DD-r2SCANH with spin-orbit coupling predicts that Fr4SeCl2 [Cmmm] has a calculated energy band gap of 3.01 eV.